MgCoSn2 (Cmcm), on the lattice of MgIrSn2 by r2SCAN meta-GGA → DOS within ~0.2 eV of E$_F$ 0.393 states/eV per atom
SnBr$_4$ (C2/c), P = 8 GPa by GW (G0W0 from HSE06) → computed band gap 4.18 eV
trirutile CuTa$_2$O$_6$ by DFT (PBEsol) → magnetic moment per atom 0.11 μB/atom
Ba$_2$LaTaO$_6$ (C2/m), uniaxial strain ∥ [100]: -1% by r2SCAN meta-GGA (remark: doubtful) → hole conductivity effective mass (directional harmonic mean) 1.575 m_0
La3Cu (Cmcm) by DFT (PBEsol) → formation enthalpy -0.06 eV/atom
LiFeBr$_2$I$_2$ (C2) by HSE06 hybrid DFT (remark: doubtful) → hole conductivity effective mass (directional harmonic mean) 2.476 m_0
Co$_2$Ga$_3$ (P$\bar{3}$m1), uniaxial strain ∥ [0001]: -1% by DFT (PBEsol) → DOS within ~0.2 eV of E$_F$ 0.832 states/eV per atom, E$_{strain}$ 1.339 meV/atom, stress along the uniaxial loading direction (positive for tension) -3.111 GPa
NaLi$_2$Ba$_3$SbBi$_2$ (Cm) by r2SCAN meta-GGA → hole conductivity effective mass (directional harmonic mean) 0.222 m_0
Ca$_2$Ir$_4$GaSi$_3$ (P$\bar{4}$m2) by vdW-DF3-opt2 → DOS within ~0.2 eV of E$_F$ 0.393 states/eV per atom
Cd$_2$MgSe$_2$Te (P3m1) by r2SCAN meta-GGA → formation enthalpy -0.86 eV/atom
NiO (R-3m), +1.5% uniaxial strain along [1-100] by TM → maximum local spin moment 1.462 Bohr magnetons [expt.: unstrained NiO (rhombohedral, R-3m): ordered moment = 2 μB (for Ni, neutron diffraction)]
Ba$_3$ScAlO$_6$ (Cmmm) by r2SCAN meta-GGA → electron effective mass m* 0.96 m_0
BaPbSc$_4$O$_8$ (F$\bar{4}$3m) by HSE06 hybrid DFT → ρ 5.264 g/cm^3, average nearest-neighbor distance 2.181 Å, cell parameter a 9.372 Å, ⟨d⟩ from the Pb site to its 4 NNs 2.362 Å
PtCo$_3$Al$_4$ (P4/mmm), uniaxial strain ∥ [110]: +0.75% by DFT (PBEsol) → DOS within ~0.2 eV of E$_F$ 0.358 states/eV per atom, E$_{strain}$ 0.569 meV/atom, stress along the uniaxial loading direction (positive for tension) 1.913 GPa
B$_4$P$_3$As (R3m) by HSE06 hybrid DFT → electron effective mass m* 0.30 m_0
ordered Ta$_{1.5}$Nb$_{0.5}$Mo (I4/mmm), I4/mmm chemical order, 67% hetero-pairs by WC → DOS within ~0.4 eV of E$_F$ 1.004 states/eV per atom
Cs2SrTe2O8 (R-3m) by DD-RSH-CAM → computed minimum direct band gap 7.132 eV
TiMoS$_3$Se (R3m) by r2SCAN+D3(BJ) → bulk modulus B 52 GPa
RhAu$_3$Cu$_4$ (I4/mmm) by r2SCAN meta-GGA → computed band gap 0.00 eV
CdZnSi$_2$O$_6$ (P3m1) by r2SCAN meta-GGA → computed band gap 0.74 eV
ordered Hf$_{0.5}$Zr$_{0.5}$Fe$_2$ (F$\bar{4}$3m) by PBEsol+SOC → DOS within ~0.2 eV of E$_F$ 0.744 states/eV per atom, maximum local spin moment 1.907 Bohr magnetons, maximum on-site orbital magnetic moment (absolute value) 0.050 Bohr magnetons
ordered RbI$_{1.5}$Br$_{0.5}$ (C2/m) by DFT (PBEsol) → electron effective mass m* 0.70 m_0
LaAu$_2$Zn$_2$ (I4/mmm) by r2SCAN meta-GGA → cell parameter a 4.153 Å, unit-cell edge length c 12.09 Å, ρ 10.56 g/cm^3, average nearest-neighbor distance 2.755 Å
TaNO$_2$F$_6$ (C2/m), P = 1 GPa by DD-PBE0 → computed minimum direct band gap 9.403 eV